We ran PET-OMat-S (machine-learned potential) on LiYS$_2$ [R$\bar{3}$m] and found that its bulk modulus is 48 GPa.
When Mg$_4$CoRh$_3$Si$_2$ [Amm2] is calculated with MACE-MPA-0 (machine-learned potential), the bulk modulus is 107 GPa.
When Sc6GeTe4S [C2/m] is calculated with PBEsol, the bulk modulus is 73 GPa.
When CsMgBi [P4/nmm] is calculated with PBEsol, the bulk modulus is 17 GPa.
When Hf$_3$Zr$_2$CN$_4$ [I4/mmm] is calculated with PBEsol, the bulk modulus is 271 GPa.
When Hg4SrZn3O8 [R-3m] is calculated with MACE-MPA-0+D3(BJ) (machine-learned potential), the bulk modulus is 91 GPa.
We ran PET-MAD-S 1.6+D3(BJ) (machine-learned potential) on NaSr$_2$O$_6$At [Fm$\bar{3}$m] and found that its bulk modulus is 93 GPa.
When BaSrCaPbSe$_4$ [P2/m] is calculated with MACE-MPA-0 (machine-learned potential), the bulk modulus is 42 GPa.
When La$_2$Cr$_4$Si$_3$GeC$_2$ [I4mm] is calculated with PBEsol, the bulk modulus is 160 GPa.
When Mg$_4$Pt$_4$Zn$_3$In [P$\bar{4}$3m] is calculated with r2SCAN, the bulk modulus is 93 GPa.
When PbGe$_3$O$_8$ [P2] is calculated with r2SCAN, the bulk modulus is 222 GPa.
When Mn$_2$ZnAl [P4/mmm] is calculated with r2SCAN, the bulk modulus is 96 GPa.